According to r2SCAN ΔSCF on r2SCAN+rVV10 geometries, a C atom (in a molecule with no bond to the surface; bonded to 3 H and C; one of 4 alike) of intact adsorbed SiH2(NEt2)2 on amorphous SiO2 with 4.1 Si-CH3 per nm² (coverage 0.69 per nm²) (remark: not checked against measurements; one small patch, and a learned potential made the glass) has a core-level C 1s binding-energy shift (relative to C bonded to 3 H and C in gaseous SiH2(NEt2)2) of -1.10 eV, an initial-state part of the C 1s shift (relative to C bonded to 3 H and C in gaseous SiH2(NEt2)2) of -0.43 eV and a final-state (screening) part of the C 1s shift (relative to C bonded to 3 H and C in gaseous SiH2(NEt2)2) of -0.67 eV.